Relaxed structures from a DFT study of interstitial O at the C core of the basal 90° Shockley partial in SiC (P63mc)

They can include metastable forms and reference structures, such as a clean host or a free molecule. Learned potentials proposed many of the starting structures, and made any amorphous part.

The defect in the dipole's cell (C448OSi448), relaxed in r2SCAN:
897
Lattice="19.5304 -20.1947 -1.4829 17.7455 20.1947 1.5496 0 0 12.3107" pbc="T T T"
Si 5.32 -2.263 -0.055
C 19.09 -17.971 -0.012
Si 20.885 -17.345 -0.005
C 20.975 -15.451 0.011
C 15.683 -15.425 -0.003
Si 17.456 -14.802 0.006
Si 22.766 -14.824 0.02
C 17.496 -12.909 0.022
C 22.81 -12.92 0.036
Si 15.733 -12.277 0.02
Si 21.036 -12.286 0.032
C 10.426 -10.411 0.025
C 15.735 -10.399 0.033
C 21.05 -10.391 0.045
Si 13.962 -9.781 0.032
Si 19.27 -9.761 0.042
C 8.648 -7.941 0.015
C 13.944 -7.905 0.046
Si 10.42 -7.345 0.038
C 31.808 -5.319 0.034
Si 6.928 -4.836 -0.013
Si 28.177 -4.577 0.039
C 7.001 -2.968 -0.044
C 33.728 -2.813 0.007
C 28.167 -2.602 0.005
Si 10.375 -2.408 0.043
Si 31.961 -2.151 -0.013
C 10.03 -0.575 -0.008
Si 7.331 0.246 0.046
Si 26.384 -12.316 0.053
C 26.396 -10.399 0.057
Si 24.617 -9.748 0.054
C 19.251 -7.865 0.055
C 24.615 -7.832 0.066
C 29.97 -7.828 0.055
Si 15.699 -7.262 0.052
Si 21.023 -7.231 0.063
Si 26.398 -7.179 0.068
C 10.416 -5.494 0.054
C 15.653 -5.38 0.07
C 20.972 -5.34 0.08
C 26.383 -5.257 0.081
Si 12.157 -4.829 0.057
Si 17.4 -4.731 0.076
Si 22.74 -4.693 0.091
C 12.126 -2.958 0.08
C 17.292 -2.838 0.096
C 22.625 -2.799 0.119
Si 15.499 -2.225 0.096
Si 20.799 -2.187 0.108
Si 26.225 -2.075 0.131
C 15.279 -0.339 0.119
C 20.582 -0.304 0.126
Si 13.454 0.268 0.132
Si 18.777 0.322 0.109
Si 24.047 0.371 0.189
C 25.841 -0.22 0.298
C 29.616 -0.195 1.309
Si 31.404 0.386 1.434
Si 18.234 -17.334 1.528
C 18.321 -15.442 1.544
Si 14.827 -14.776 1.538
Si 7.769 -7.334 1.548
C 7.779 -5.471 1.539
C 4.415 -2.873 1.493
C 30.994 -2.76 1.539
Si 7.817 -2.416 1.499
Si 2.688 -2.217 1.488
Si 34.66 -2.187 1.541
Si 29.205 -2.051 1.506
C 2.869 -0.319 1.464
C 34.867 -0.293 1.505
Si 4.658 0.303 1.456
Si 36.667 0.332 1.524
C 4.894 2.19 1.485
C 31.579 2.275 1.507
Si 6.722 2.804 1.504
Si 33.352 2.881 1.525
Si 28.162 3.023 1.529
C 6.799 4.693 1.526
C 28.175 4.871 1.545
Si 29.944 5.453 1.545
Si 10.426 10.434 1.545
C 15.796 12.308 1.537
C 21.097 12.286 1.547
Si 17.58 12.931 1.538
Si 22.869 12.893 1.549
Si 12.238 12.972 1.533
C 17.638 14.824 1.522
C 22.903 14.768 1.534
Si 14.094 15.483 1.514
Si 19.428 15.452 1.521
C 19.544 17.35 1.499
Si 17.799 17.994 1.493
C 23.642 -15.464 1.561
Si 20.102 -14.812 1.553
C 14.853 -12.894 1.555
C 20.147 -12.913 1.568
C 25.48 -12.937 1.589
Si 13.087 -12.27 1.554
Si 18.379 -12.283 1.565
Si 23.705 -12.29 1.58
C 13.085 -10.405 1.567
C 18.387 -10.395 1.578
C 23.722 -10.387 1.59
Si 11.311 -9.801 1.566
Si 16.612 -9.766 1.575
Si 21.939 -9.754 1.587
Si 27.289 -9.749 1.598
C 11.302 -7.939 1.574
C 16.591 -7.878 1.589
C 21.928 -7.851 1.6
C 27.294 -7.821 1.604
Si 13.056 -7.298 1.585
Si 18.354 -7.244 1.596
Si 23.706 -7.21 1.607
Si 29.077 -7.173 1.592
C 13.024 -5.427 1.603
C 18.301 -5.357 1.613
C 23.667 -5.311 1.624
C 29.09 -5.238 1.58
Si 9.536 -4.867 1.575
Si 14.757 -4.755 1.608
Si 20.058 -4.714 1.622
Si 30.92 -4.661 1.57
Si 25.446 -4.646 1.63
C 9.537 -2.983 1.598
C 14.657 -2.861 1.629
C 19.942 -2.822 1.643
Si 12.867 -2.27 1.627
Si 18.134 -2.202 1.636
O 7.712 -0.577 1.557
C 17.928 -0.317 1.648
Si 16.114 0.306 1.648
C 10.473 2.072 1.599
C 15.939 2.199 1.621
C 21.25 2.231 1.634
C 26.427 2.392 1.638
Si 12.289 2.752 1.606
Si 17.701 2.836 1.62
Si 22.986 2.879 1.64
C 12.225 4.658 1.584
C 17.613 4.725 1.6
C 22.92 4.764 1.608
Si 8.618 5.278 1.555
Si 14.013 5.323 1.588
Si 19.378 5.366 1.601
Si 24.662 5.436 1.597
C 8.631 7.212 1.552
C 13.986 7.233 1.572
C 19.337 7.259 1.583
C 24.641 7.306 1.58
C 29.95 7.322 1.562
Si 12.198 7.857 1.563
Si 17.556 7.878 1.576
Si 22.867 7.9 1.582
Si 28.177 7.926 1.565
C 12.202 9.772 1.55
C 17.548 9.77 1.56
C 22.855 9.772 1.569
Si 15.773 10.405 1.553
Si 21.087 10.4 1.563
Si 26.396 10.389 1.571
C 25.353 -2.746 1.667
Si 23.49 -2.156 1.663
C 12.513 -0.393 1.658
C 23.222 -0.278 1.713
Si 10.589 0.165 1.658
Si 21.423 0.339 1.669
Si 26.621 0.546 1.88
Si 28.827 0.55 2.811
C 6.979 -2.972 3.043
Si 5.281 -2.262 3.04
C 5.453 -0.352 3.011
C 32.229 -0.264 2.988
Si 7.221 0.223 2.999
Si 2.028 0.322 3.012
Si 34.026 0.348 3.039
C 7.617 2.083 3.011
C 2.215 2.213 3.021
C 29.003 2.396 3.047
Si 4.021 2.836 3.028
C 16.886 17.362 3.037
C 19.088 -17.971 3.07
Si 20.882 -17.343 3.08
C 15.683 -15.425 3.074
C 20.973 -15.45 3.092
Si 17.456 -14.802 3.084
Si 22.764 -14.821 3.102
C 17.495 -12.909 3.1
C 22.808 -12.918 3.116
Si 15.732 -12.276 3.097
Si 21.036 -12.285 3.111
Si 26.384 -12.312 3.132
C 10.425 -10.41 3.101
C 15.734 -10.398 3.11
C 21.05 -10.391 3.123
C 26.397 -10.396 3.135
Si 13.961 -9.779 3.108
Si 19.27 -9.76 3.12
Si 24.617 -9.747 3.133
C 8.646 -7.94 3.091
C 13.943 -7.902 3.12
C 19.252 -7.865 3.133
C 24.615 -7.831 3.144
C 29.97 -7.828 3.132
Si 10.416 -7.337 3.104
Si 15.698 -7.26 3.128
Si 21.023 -7.231 3.141
Si 26.398 -7.179 3.146
C 10.403 -5.478 3.114
C 15.649 -5.377 3.144
C 31.808 -5.319 3.112
Si 6.922 -4.851 3.07
Si 12.138 -4.811 3.138
Si 28.178 -4.577 3.117
C 33.729 -2.813 3.086
C 28.167 -2.603 3.083
Si 31.961 -2.151 3.066
C 34.196 2.238 3.063
Si 9.521 2.664 3.12
Si 30.761 2.944 3.053
C 9.509 4.606 3.106
C 14.929 4.703 3.131
C 20.275 4.739 3.144
C 25.543 4.835 3.137
C 30.807 4.817 3.079
Si 5.913 5.348 3.06
Si 11.31 5.283 3.117
Si 16.705 5.35 3.133
Si 22.029 5.385 3.143
Si 27.297 5.47 3.094
C 11.303 7.21 3.103
C 16.667 7.249 3.117
C 21.994 7.271 3.123
C 27.292 7.331 3.102
Si 9.526 7.86 3.091
Si 14.88 7.868 3.109
Si 20.218 7.885 3.119
Si 25.518 7.919 3.115
C 9.533 9.784 3.084
C 14.878 9.769 3.093
C 20.205 9.769 3.103
C 25.509 9.78 3.11
Si 13.101 10.413 3.087
Si 18.435 10.403 3.096
Si 23.737 10.394 3.105
C 13.122 12.325 3.074
C 18.453 12.299 3.08
C 23.74 12.27 3.092
Si 14.915 12.942 3.073
Si 20.229 12.919 3.082
C 14.97 14.839 3.057
C 20.281 14.808 3.067
Si 22.061 15.422 3.066
Si 16.772 15.464 3.057
C 20.972 -5.34 3.157
C 26.383 -5.257 3.159
Si 17.396 -4.728 3.152
Si 22.74 -4.693 3.168
C 12.071 -2.924 3.164
C 17.282 -2.836 3.169
C 22.626 -2.799 3.196
Si 10.304 -2.377 3.192
Si 15.483 -2.22 3.167
Si 20.8 -2.187 3.184
Si 26.226 -2.075 3.209
C 15.234 -0.336 3.177
C 20.584 -0.303 3.201
Si 13.381 0.265 3.194
Si 18.778 0.323 3.182
C 13.23 2.16 3.152
C 18.608 2.216 3.162
C 23.866 2.262 3.185
Si 15.011 2.81 3.151
Si 20.358 2.853 3.167
Si 25.567 2.974 3.174
Si 24.049 0.371 3.266
C 9.83 -0.548 3.413
C 25.842 -0.22 3.376
C 8.253 -0.561 4.221
C 29.615 -0.195 4.386
Si 31.404 0.386 4.512
Si 18.232 -17.332 4.608
C 23.645 -15.465 4.639
C 18.32 -15.441 4.622
Si 14.827 -14.776 4.615
Si 20.101 -14.81 4.632
C 14.852 -12.894 4.633
C 20.146 -12.912 4.646
Si 13.087 -12.27 4.631
Si 18.378 -12.283 4.642
C 13.084 -10.404 4.643
Si 11.31 -9.799 4.639
C 11.298 -7.934 4.643
Si 7.765 -7.341 4.627
C 7.777 -5.483 4.616
Si 30.92 -4.662 4.648
C 4.413 -2.879 4.583
C 30.994 -2.76 4.617
Si 7.878 -2.391 4.564
Si 2.688 -2.216 4.576
Si 34.659 -2.187 4.622
Si 29.205 -2.051 4.583
C 2.867 -0.318 4.557
C 34.865 -0.293 4.587
Si 4.659 0.305 4.555
Si 36.664 0.332 4.611
C 4.899 2.193 4.564
C 31.579 2.275 4.585
Si 6.74 2.783 4.569
Si 33.352 2.882 4.603
Si 28.162 3.023 4.607
C 6.804 4.683 4.591
C 28.175 4.871 4.622
Si 8.618 5.282 4.635
Si 29.944 5.453 4.622
C 8.63 7.215 4.63
C 13.988 7.235 4.649
C 29.95 7.322 4.64
Si 12.2 7.859 4.64
Si 28.176 7.926 4.642
C 12.203 9.774 4.627
C 17.547 9.77 4.637
C 22.855 9.772 4.646
Si 10.426 10.435 4.622
Si 15.773 10.405 4.63
Si 21.086 10.399 4.64
Si 26.395 10.39 4.647
C 15.795 12.308 4.614
C 21.096 12.286 4.624
Si 17.579 12.93 4.616
Si 22.867 12.89 4.628
Si 12.238 12.972 4.61
C 17.637 14.823 4.601
C 22.899 14.768 4.614
Si 14.094 15.483 4.592
Si 19.426 15.45 4.603
C 19.538 17.349 4.584
Si 17.794 17.993 4.576
C 17.976 19.89 4.554
C 25.482 -12.941 4.665
Si 23.707 -12.292 4.658
C 18.387 -10.395 4.655
C 23.722 -10.388 4.668
Si 16.612 -9.766 4.652
Si 21.94 -9.754 4.665
Si 27.289 -9.748 4.677
C 16.591 -7.878 4.664
C 21.928 -7.851 4.678
C 27.294 -7.82 4.682
Si 13.054 -7.296 4.657
Si 18.354 -7.244 4.672
Si 23.706 -7.21 4.685
Si 29.077 -7.172 4.67
C 13.021 -5.423 4.672
C 18.301 -5.357 4.687
C 23.667 -5.311 4.702
C 29.09 -5.237 4.658
Si 9.542 -4.905 4.667
Si 14.756 -4.754 4.683
Si 20.058 -4.714 4.698
Si 25.446 -4.646 4.708
C 9.557 -3.072 4.71
C 14.655 -2.861 4.702
C 19.942 -2.821 4.717
C 25.353 -2.746 4.744
Si 12.867 -2.264 4.712
Si 18.134 -2.202 4.707
Si 23.491 -2.156 4.74
C 17.925 -0.316 4.713
Si 16.107 0.306 4.707
Si 21.424 0.34 4.744
C 10.494 2.084 4.688
C 15.938 2.2 4.691
C 21.25 2.231 4.711
C 26.427 2.392 4.716
Si 12.297 2.762 4.686
Si 17.701 2.836 4.694
Si 22.987 2.879 4.717
C 12.231 4.666 4.662
C 17.613 4.725 4.676
C 22.92 4.764 4.686
Si 14.016 5.327 4.665
Si 19.378 5.366 4.678
Si 24.662 5.436 4.674
C 19.337 7.259 4.66
C 24.641 7.306 4.658
Si 17.556 7.879 4.653
Si 22.867 7.899 4.659
C 12.558 -0.383 4.768
C 23.223 -0.278 4.79
Si 10.674 0.185 4.87
Si 26.621 0.546 4.959
Si 7.472 0.221 5.869
Si 28.827 0.55 5.889
C 5.598 -0.353 6.019
C 19.09 -17.969 6.147
C 7.013 -2.968 6.118
Si 5.33 -2.253 6.104
Si 31.96 -2.151 6.144
C 32.227 -0.264 6.067
Si 2.042 0.323 6.1
Si 34.023 0.349 6.119
C 7.67 2.117 6.075
C 2.221 2.216 6.101
C 34.195 2.239 6.142
C 29.003 2.396 6.125
Si 4.033 2.835 6.107
Si 30.761 2.944 6.13
Si 5.919 5.34 6.134
C 14.97 14.839 6.135
C 20.28 14.807 6.146
Si 16.771 15.464 6.137
C 16.885 17.362 6.119
Si 20.886 -17.342 6.156
C 15.682 -15.424 6.152
C 20.975 -15.448 6.17
Si 17.455 -14.801 6.162
Si 22.767 -14.823 6.179
C 17.495 -12.908 6.178
C 22.81 -12.919 6.194
Si 15.732 -12.276 6.175
Si 21.037 -12.285 6.189
Si 26.386 -12.316 6.21
C 10.426 -10.411 6.177
C 15.734 -10.398 6.187
C 21.05 -10.391 6.2
C 26.396 -10.398 6.213
Si 13.962 -9.78 6.184
Si 19.27 -9.761 6.197
Si 24.617 -9.748 6.21
C 8.646 -7.943 6.17
C 13.944 -7.904 6.192
C 19.252 -7.865 6.21
C 24.615 -7.832 6.221
C 29.97 -7.827 6.21
Si 10.42 -7.352 6.187
Si 15.699 -7.262 6.203
Si 21.023 -7.231 6.218
Si 26.398 -7.178 6.224
C 10.414 -5.504 6.2
C 15.653 -5.38 6.216
C 20.972 -5.34 6.234
C 26.383 -5.257 6.236
C 31.808 -5.319 6.19
Si 6.935 -4.841 6.15
Si 12.146 -4.822 6.217
Si 17.4 -4.73 6.227
Si 22.74 -4.693 6.245
Si 28.177 -4.577 6.195
C 12.096 -2.94 6.246
C 17.292 -2.838 6.242
C 33.728 -2.813 6.165
C 28.167 -2.602 6.16
Si 15.499 -2.222 6.238
C 15.278 -0.336 6.249
C 13.249 2.166 6.228
C 18.607 2.215 6.237
Si 9.546 2.692 6.198
Si 15.022 2.816 6.227
Si 20.358 2.853 6.244
C 9.523 4.626 6.185
C 14.935 4.709 6.208
C 20.275 4.739 6.221
C 25.543 4.835 6.214
C 30.807 4.817 6.156
Si 11.318 5.294 6.195
Si 16.709 5.353 6.21
Si 22.029 5.385 6.22
Si 27.297 5.47 6.171
C 11.307 7.217 6.181
C 16.669 7.251 6.194
C 21.994 7.271 6.201
C 27.292 7.33 6.179
Si 9.527 7.863 6.169
Si 14.882 7.871 6.186
Si 20.218 7.885 6.197
Si 25.518 7.919 6.193
C 9.534 9.786 6.162
C 14.879 9.77 6.171
C 20.205 9.77 6.181
C 25.509 9.78 6.187
Si 13.102 10.414 6.164
Si 18.435 10.403 6.174
Si 23.736 10.392 6.183
C 13.122 12.326 6.151
C 18.453 12.299 6.158
C 23.737 12.266 6.17
Si 14.915 12.942 6.15
Si 20.229 12.918 6.16
Si 22.06 15.42 6.152
C 22.626 -2.799 6.272
Si 10.332 -2.403 6.276
Si 20.8 -2.187 6.259
Si 26.225 -2.075 6.287
C 20.583 -0.304 6.275
Si 13.455 0.271 6.27
Si 18.779 0.322 6.253
Si 24.048 0.371 6.344
C 23.865 2.262 6.263
Si 25.567 2.973 6.252
C 9.923 -0.566 6.517
C 25.841 -0.22 6.454
C 8.35 -0.545 7.234
C 29.614 -0.195 7.464
Si 2.714 -2.213 7.648
C 2.935 -0.315 7.621
Si 4.776 0.295 7.6
Si 31.402 0.386 7.59
C 4.931 2.188 7.632
Si 6.769 2.781 7.632
C 17.984 19.891 7.639
Si 18.232 -17.331 7.684
C 23.651 -15.471 7.714
C 18.32 -15.44 7.699
Si 14.827 -14.776 7.693
Si 20.101 -14.81 7.708
C 14.853 -12.895 7.71
C 20.146 -12.912 7.724
C 25.485 -12.95 7.744
Si 13.088 -12.271 7.709
Si 18.378 -12.283 7.72
Si 23.709 -12.296 7.736
C 13.087 -10.407 7.72
C 18.387 -10.395 7.732
C 23.724 -10.39 7.746
Si 11.312 -9.806 7.718
Si 16.612 -9.767 7.729
Si 21.94 -9.755 7.743
C 11.305 -7.947 7.723
C 16.59 -7.878 7.741
Si 7.766 -7.338 7.707
Si 13.059 -7.306 7.733
Si 18.354 -7.245 7.749
Si 29.077 -7.172 7.748
C 7.781 -5.481 7.698
C 13.034 -5.439 7.745
C 29.09 -5.238 7.736
Si 9.55 -4.914 7.746
Si 30.92 -4.662 7.726
C 4.442 -2.867 7.654
C 30.993 -2.76 7.695
Si 7.915 -2.369 7.651
Si 34.66 -2.186 7.7
Si 29.204 -2.051 7.661
C 34.866 -0.292 7.665
Si 36.665 0.334 7.688
C 31.578 2.275 7.663
Si 33.351 2.882 7.681
Si 28.161 3.023 7.684
C 6.814 4.685 7.665
C 12.241 4.673 7.739
C 28.174 4.871 7.7
Si 8.626 5.288 7.712
Si 14.023 5.332 7.742
Si 29.944 5.453 7.7
C 8.633 7.219 7.708
C 13.991 7.239 7.727
C 19.338 7.26 7.738
C 24.641 7.306 7.735
C 29.95 7.322 7.717
Si 12.203 7.863 7.718
Si 17.557 7.88 7.731
Si 22.867 7.899 7.737
Si 28.177 7.926 7.719
C 12.204 9.776 7.705
C 17.548 9.771 7.715
C 22.855 9.771 7.724
Si 10.427 10.436 7.7
Si 15.773 10.406 7.708
Si 21.087 10.4 7.718
Si 26.395 10.388 7.726
C 15.796 12.308 7.692
C 21.098 12.287 7.702
Si 17.58 12.931 7.694
Si 22.87 12.893 7.707
Si 12.238 12.972 7.688
C 17.638 14.824 7.679
C 22.907 14.769 7.693
Si 14.093 15.483 7.671
Si 19.428 15.451 7.683
C 19.542 17.349 7.668
Si 17.798 17.994 7.658
Si 27.289 -9.748 7.754
C 21.928 -7.852 7.755
C 27.294 -7.82 7.759
Si 23.706 -7.21 7.762
C 18.302 -5.358 7.764
C 23.667 -5.311 7.779
Si 14.766 -4.76 7.759
Si 20.059 -4.715 7.775
Si 25.446 -4.646 7.786
C 9.581 -3.087 7.789
C 14.686 -2.869 7.774
C 19.945 -2.823 7.794
C 25.353 -2.746 7.822
Si 12.909 -2.275 7.784
Si 18.14 -2.204 7.784
Si 23.489 -2.156 7.817
C 12.66 -0.387 7.824
C 17.942 -0.318 7.79
Si 16.136 0.306 7.782
Si 21.421 0.339 7.822
C 10.525 2.082 7.757
C 15.945 2.2 7.769
C 21.248 2.23 7.789
C 26.426 2.392 7.793
Si 12.314 2.77 7.761
Si 17.705 2.838 7.772
Si 22.985 2.879 7.795
C 17.616 4.727 7.754
C 22.919 4.764 7.763
Si 19.379 5.367 7.756
Si 24.661 5.435 7.752
C 23.22 -0.278 7.868
Si 10.822 0.173 7.916
Si 26.62 0.546 8.037
Si 7.597 0.243 8.902
Si 28.826 0.55 8.967
C 5.681 -0.351 9.114
C 32.227 -0.263 9.144
C 19.091 -17.97 9.22
Si 20.888 -17.343 9.226
C 20.975 -15.45 9.244
C 15.683 -15.425 9.23
Si 17.455 -14.801 9.239
C 8.648 -7.945 9.248
Si 6.944 -4.82 9.233
C 7.038 -2.951 9.219
C 33.727 -2.813 9.242
C 28.166 -2.602 9.238
Si 5.365 -2.249 9.183
Si 31.96 -2.151 9.221
Si 2.067 0.322 9.157
Si 34.023 0.349 9.195
C 7.688 2.132 9.159
C 2.231 2.215 9.172
C 34.195 2.239 9.219
C 29.003 2.396 9.202
Si 4.046 2.828 9.173
Si 30.76 2.944 9.208
C 30.807 4.817 9.234
Si 5.927 5.326 9.212
Si 27.297 5.47 9.249
Si 9.528 7.863 9.248
C 9.534 9.786 9.24
C 14.88 9.772 9.249
Si 13.102 10.414 9.243
C 13.123 12.326 9.23
C 18.455 12.301 9.236
C 23.739 12.266 9.248
Si 14.916 12.943 9.228
Si 20.233 12.921 9.238
C 14.97 14.839 9.213
C 20.289 14.811 9.223
Si 22.073 15.429 9.228
Si 16.772 15.464 9.214
C 16.885 17.362 9.196
Si 22.768 -14.825 9.252
C 17.495 -12.909 9.255
C 22.81 -12.921 9.27
Si 15.733 -12.277 9.253
Si 21.037 -12.286 9.266
Si 26.386 -12.316 9.286
C 10.427 -10.411 9.257
C 15.735 -10.399 9.265
C 21.05 -10.391 9.278
C 26.397 -10.399 9.29
Si 13.962 -9.782 9.263
Si 19.27 -9.761 9.275
Si 24.617 -9.749 9.288
C 13.944 -7.907 9.274
C 19.251 -7.865 9.288
C 24.615 -7.832 9.299
C 29.97 -7.828 9.288
Si 10.425 -7.359 9.263
Si 15.7 -7.264 9.282
Si 21.023 -7.232 9.296
Si 26.398 -7.179 9.301
C 10.428 -5.518 9.275
C 15.656 -5.383 9.297
C 20.972 -5.34 9.312
C 26.382 -5.257 9.314
C 31.808 -5.319 9.268
Si 12.167 -4.842 9.29
Si 17.403 -4.732 9.306
Si 22.74 -4.693 9.323
Si 28.177 -4.577 9.273
C 12.156 -2.979 9.311
C 17.301 -2.841 9.322
Si 10.406 -2.436 9.323
Si 15.513 -2.226 9.317
Si 20.799 -2.188 9.339
C 15.316 -0.339 9.325
Si 13.514 0.273 9.334
Si 18.778 0.321 9.337
C 13.261 2.168 9.307
C 18.606 2.214 9.318
C 23.865 2.262 9.341
Si 9.566 2.69 9.265
Si 15.03 2.819 9.306
Si 20.357 2.852 9.323
Si 25.566 2.973 9.33
C 9.532 4.627 9.259
C 14.939 4.711 9.287
C 20.275 4.739 9.3
C 25.543 4.835 9.292
Si 11.322 5.298 9.27
Si 16.712 5.354 9.289
Si 22.029 5.385 9.298
C 11.309 7.22 9.258
C 16.671 7.253 9.272
C 21.995 7.271 9.279
C 27.293 7.331 9.257
Si 14.884 7.872 9.265
Si 20.218 7.886 9.275
Si 25.518 7.918 9.27
C 20.206 9.77 9.259
C 25.509 9.779 9.266
Si 18.436 10.405 9.252
Si 23.737 10.392 9.261
C 22.625 -2.8 9.351
Si 26.224 -2.075 9.364
C 20.582 -0.304 9.356
Si 24.046 0.371 9.422
C 10.172 -0.609 9.462
C 25.84 -0.22 9.532
C 8.726 -0.608 10
C 29.614 -0.195 10.542
C 4.434 -2.867 10.72
Si 8.014 -2.284 10.75
Si 2.709 -2.213 10.717
Si 29.204 -2.051 10.739
C 2.93 -0.317 10.687
C 34.868 -0.292 10.738
Si 4.764 0.296 10.658
Si 31.402 0.386 10.668
C 4.926 2.182 10.709
C 31.578 2.275 10.74
Si 6.766 2.745 10.718
Si 14.093 15.483 10.748
C 19.548 17.35 10.736
Si 17.804 17.995 10.729
C 17.999 19.892 10.706
Si 18.234 -17.333 10.759
C 23.647 -15.47 10.789
C 18.321 -15.442 10.776
Si 14.827 -14.776 10.771
Si 20.102 -14.811 10.784
C 14.853 -12.894 10.788
C 20.147 -12.913 10.801
C 25.483 -12.947 10.819
Si 13.088 -12.271 10.787
Si 18.379 -12.283 10.798
Si 23.708 -12.294 10.812
C 13.086 -10.405 10.8
C 18.387 -10.395 10.81
C 23.723 -10.39 10.823
Si 11.311 -9.803 10.8
Si 16.612 -9.767 10.808
Si 21.94 -9.755 10.82
Si 27.289 -9.749 10.831
C 11.302 -7.941 10.809
C 16.59 -7.878 10.821
C 21.928 -7.852 10.833
C 27.294 -7.821 10.837
Si 7.767 -7.337 10.782
Si 13.06 -7.307 10.816
Si 18.353 -7.245 10.829
Si 23.706 -7.21 10.84
Si 29.077 -7.173 10.826
C 7.784 -5.482 10.775
C 13.036 -5.442 10.833
C 18.301 -5.358 10.845
C 29.09 -5.238 10.814
Si 9.556 -4.919 10.81
Si 14.769 -4.762 10.839
Si 30.92 -4.662 10.803
C 9.629 -3.114 10.836
C 30.993 -2.76 10.772
Si 34.661 -2.187 10.774
Si 36.669 0.333 10.756
C 10.532 2.082 10.827
Si 12.318 2.779 10.837
Si 33.351 2.882 10.758
Si 28.161 3.023 10.762
C 6.819 4.66 10.754
C 12.242 4.676 10.816
C 17.615 4.726 10.833
C 22.92 4.763 10.842
C 28.174 4.871 10.777
Si 8.625 5.279 10.786
Si 14.024 5.333 10.821
Si 19.379 5.366 10.834
Si 24.661 5.435 10.83
Si 29.944 5.453 10.778
C 8.632 7.214 10.785
C 13.991 7.24 10.805
C 19.338 7.259 10.816
C 24.641 7.306 10.813
C 29.951 7.322 10.795
Si 12.202 7.861 10.797
Si 17.557 7.88 10.81
Si 22.867 7.899 10.815
Si 28.177 7.926 10.798
C 12.203 9.775 10.784
C 17.548 9.771 10.793
C 22.855 9.771 10.802
Si 10.427 10.436 10.778
Si 15.774 10.406 10.786
Si 21.088 10.401 10.796
Si 26.395 10.387 10.804
C 15.797 12.309 10.77
C 21.1 12.288 10.78
Si 17.581 12.931 10.771
Si 22.873 12.897 10.783
Si 12.238 12.972 10.766
C 17.64 14.824 10.755
C 22.914 14.773 10.77
Si 19.431 15.453 10.756
C 23.666 -5.311 10.857
Si 20.059 -4.715 10.855
Si 25.445 -4.646 10.863
C 14.694 -2.873 10.858
C 19.944 -2.823 10.875
C 25.352 -2.746 10.9
Si 12.921 -2.284 10.854
Si 18.138 -2.205 10.868
Si 23.489 -2.156 10.896
C 12.735 -0.389 10.882
C 17.935 -0.319 10.879
C 23.22 -0.278 10.947
Si 10.951 0.195 10.894
Si 16.125 0.304 10.877
Si 21.421 0.339 10.902
C 15.941 2.199 10.854
C 21.249 2.23 10.868
C 26.426 2.392 10.871
Si 17.703 2.836 10.854
Si 22.986 2.879 10.873
Si 26.621 0.546 11.114
C 8.645 -0.608 11.538
Si 28.827 0.55 12.045
C 5.546 -0.35 12.227
C 32.229 -0.264 12.221
Si 2.049 0.322 12.225
C 2.224 2.213 12.246
Si 4.034 2.829 12.248
Si 34.025 0.348 12.27
C 7.635 2.108 12.319
C 34.196 2.239 12.296
C 29.003 2.396 12.28
Si 9.541 2.669 12.343
Si 30.761 2.944 12.286
C 9.518 4.61 12.334
C 30.807 4.817 12.312
Si 5.922 5.333 12.286
Si 11.314 5.287 12.348
Si 27.297 5.47 12.327
C 11.305 7.213 12.335
C 27.292 7.331 12.335
Si 9.526 7.86 12.324
Si 14.882 7.87 12.343
Si 25.518 7.918 12.349
C 9.533 9.784 12.317
C 14.879 9.77 12.328
C 20.206 9.77 12.336
C 25.51 9.779 12.344
Si 13.102 10.413 12.321
Si 18.436 10.404 12.33
Si 23.737 10.393 12.339
C 13.123 12.326 12.307
C 18.455 12.3 12.313
C 23.739 12.266 12.326
Si 14.916 12.942 12.306
Si 20.232 12.921 12.315
C 14.97 14.839 12.29
C 20.286 14.811 12.299
Si 22.069 15.427 12.298
Si 16.772 15.464 12.29
C 16.886 17.362 12.269
C 13.245 2.163 12.392
C 18.607 2.215 12.397
C 23.865 2.262 12.418
Si 15.02 2.814 12.388
Si 20.357 2.852 12.401
Si 25.567 2.973 12.407
C 14.934 4.707 12.365
C 20.275 4.739 12.378
C 25.543 4.835 12.37
Si 16.708 5.352 12.368
Si 22.029 5.385 12.376
C 16.669 7.251 12.35
C 21.994 7.271 12.357
Si 20.218 7.886 12.352
C 17.989 19.891 13.777
